{"formula": "Br6 Cs1 W1", "sg": "R-3m, #166", "case": "under biaxial strain of +3% in the (0001) plane", "xc": "r2SCAN+SOC", "DOS near EF (about ±0.2 eV) [states/eV per atom]": 1.115, "energy difference ΔE with respect to the unstrained lattice [meV per atom]": 3.668, "mean in-plane normal stress in the tension-positive convention [GPa]": 0.457}
{"formula": "NaInSnF6", "sg": "P312", "case": "+1% biaxial strain in the (0001) plane", "xc": "WC", "energy difference ΔE with respect to the unstrained lattice [meV per atom]": 0.480, "mean in-plane normal stress in the tension-positive convention [GPa]": 0.443}
{"formula": "rhombohedral ZnIn2S4", "sg": "R3m, #160", "case": "under biaxial strain of +0.5% in the (0001) plane", "xc": "PET-OMAD-S+D3(BJ) (machine-learned potential)", "remark": "without LO-TO splitting", "highest optical phonon frequency at Γ [1/cm]": 367}
{"formula": "As4 Be1 Cd1 Si2", "sg": "I-4, #82", "xc": "PET-OMAD-S (machine-learned potential)", "B0 [GPa]": 71}
{"formula": "Ga2 S2 Se2 Sr1", "sg": "Cccm, #66", "xc": "PET-MAD-S 1.6+D3(BJ) (machine-learned potential)", "polycrystalline shear modulus in the Voigt-Reuss-Hill approximation [GPa]": 23.98, "Hill Young's modulus EH [GPa]": 59.80, "Hill-averaged Poisson ratio": 0.247, "isotropic aggregate VP [km s⁻¹]": 4.080, "polycrystalline transverse sound velocity [km s⁻¹]": 2.366, "Debye temperature from elastic wave velocities [K]": 267.8}
{"formula": "Ag1 Ca1 La1 Pd1", "sg": "Amm2, #38", "xc": "HSE06", "remark": "doubtful: it includes the strain energy of another functional's geometry", "enthalpy of formation [eV/atom]": -0.59}
{"formula": "Pb1 Sn1 Ti2 Zr2", "sg": "I4mm, #107", "xc": "PBEsol", "second-order elastic constant C33 [GPa]": 201.2, "second-order elastic constant C44 [GPa]": 56.87, "Hill-averaged Poisson ratio": 0.323}
{"formula": "In5PAs2Sb2", "sg": "C2/m", "case": "+2.25% shear strain between [001] and [010]", "xc": "PET-MAD-S 1.6 (machine-learned potential)", "energy difference ΔE with respect to the unstrained lattice [meV per atom]": 1.283, "stress in shear [GPa]": 0.747}
{"formula": "Al6WO12", "sg": "R-3", "case": "at 6 GPa", "xc": "PBEsol", "mean atomic volume [Å³/atom]": 8.9}
{"formula": "HfZrPdZn", "sg": "P4mm", "xc": "SCAN+rVV10", "DOS near EF (about ±0.2 eV) [states/eV per atom]": 0.830, "average electron speed at the Fermi level [10⁵ m/s]": 3.123}
{"formula": "Ag1 Ga1 S2", "sg": "P3m1, #156", "xc": "r2SCAN+D3(BJ)", "calculated electronic band gap [eV]": 1.21, "lab value": "Ag1 Ga1 S2 (I-42d): band gap 2.62 eV (298 K)"}
{"formula": "pyrite-type SiN2", "xc": "PET-MAD-S 1.6 (machine-learned potential)", "mean κ_lat (T = 300 K) [W/(m K)]": 221.9, "Tr(κL)/3 at 300 K with zero isotopic mass variance [W/(m K)]": 242.8}
{"formula": "Ba1 Hf1 K2 S1 Se3", "sg": "P1, #1", "xc": "MACE-MPA-0 (machine-learned potential)", "polycrystalline shear modulus in the Voigt-Reuss-Hill approximation [GPa]": 8.74, "Hill Young's modulus EH [GPa]": 22.90, "Hill-averaged Poisson ratio": 0.311, "isotropic aggregate VP [km s⁻¹]": 2.804, "polycrystalline transverse sound velocity [km s⁻¹]": 1.469, "Debye temperature from elastic wave velocities [K]": 151.0}
{"formula": "K2CdSiSe4", "sg": "I-42m", "case": "on the lattice of K2CdSiTe4", "xc": "PET-OMAD-S (machine-learned potential)", "remark": "without LO-TO splitting", "highest optical phonon frequency at Γ [1/cm]": 385}
{"formula": "SnGe6Si", "sg": "I-4", "xc": "LDA", "remark": "without LO-TO splitting", "highest optical phonon frequency at Γ [1/cm]": 376}
{"formula": "Ag1 Br1 Cl1", "sg": "P21/m, #11", "case": "+1% [010] uniaxial strain", "xc": "vdW-DF3-opt2", "calculated electronic band gap [eV]": 0.00}
{"formula": "Ga3 Si4 Zn1", "sg": "Imm2, #44", "xc": "PBEsol", "enthalpy of formation [eV/atom]": 0.25}
{"formula": "Al1 Cu1 Ni1", "sg": "Cmcm, #63", "xc": "LDA", "calculated electronic band gap [eV]": 0.00}
{"formula": "B1 Br1 Mg2 N2", "sg": "C2/c, #15", "xc": "HSE06", "frequency of the lowest Γ-point optical mode (negative values denote imaginary frequencies) [1/cm]": 63.31}
{"formula": "Co1 Ge1 Sn1", "sg": "F-43m, #216", "xc": "r²SCAN", "mean atomic volume [Å³/atom]": 17.0}
{"formula": "Mn2 S3 Sn2 Te1", "sg": "Pm, #6", "xc": "MACE-MPA-0 (machine-learned potential)", "frequency of the lowest Γ-point optical mode (negative values denote imaginary frequencies) [1/cm]": 34.85}
{"formula": "Au1 Co4 Ni1", "sg": "P4/mmm, #123", "xc": "MACE-MPA-0 (machine-learned potential)", "B0 [GPa]": 182}
{"formula": "In1 Ni4 Y1", "sg": "F-43m, #216", "xc": "vdW-DF-cx", "remark": "doubtful: it includes the strain energy of another functional's geometry", "enthalpy of formation [eV/atom]": -0.42}
{"formula": "Nb1 Sn1 Zn6", "sg": "P4/mmm, #123", "xc": "PBEsol", "enthalpy of formation [eV/atom]": 0.03}
{"formula": "Al1 As1 P1 Sc1", "sg": "R3m, #160", "xc": "AM05", "calculated electronic band gap [eV]": 0.96}
{"formula": "Cd1 Cu2 Ge1 S1 Se3", "sg": "Cm, #8", "case": "P = 2 GPa", "xc": "PET-MAD-S 1.6 (machine-learned potential)", "remark": "without LO-TO splitting", "highest optical phonon frequency at Γ [1/cm]": 337}
{"formula": "C1 Ge2 Si4 Sn1", "sg": "Cm, #8", "case": "under biaxial strain of -3% in the (001) plane", "xc": "HSE06", "calculated electronic band gap [eV]": 0.00}
{"formula": "Pb1 V3", "sg": "Cmcm, #63", "case": "using the Ti3Pb cell parameters", "xc": "SevenNet-0 (machine-learned potential)", "remark": "doubtful", "frequency of the lowest Γ-point optical mode (negative values denote imaginary frequencies) [1/cm]": -37.25}
{"formula": "Cu2 In1 Pd2 Sn1", "sg": "I4mm, #107", "case": "under biaxial strain of -0.8% in the (110) plane", "xc": "r²SCAN", "frequency of the lowest Γ-point optical mode (negative values denote imaginary frequencies) [1/cm]": 70.87}
{"formula": "Al4 As4 In1 Sb1", "sg": "R3m, #160", "xc": "GFN1-xTB (tight binding)", "mean atomic volume [Å³/atom]": 23.2}
{"formula": "Ag3 Al2 Ga1 S6", "sg": "P31m, #157", "xc": "MGGAC", "hole effective mass (harmonic mean over directions) [m0]": 0.749}
{"formula": "Ag1 Al1 S3 Zn1", "sg": "Cm, #8", "xc": "PBEsol", "calculated smallest direct gap [eV]": 1.351}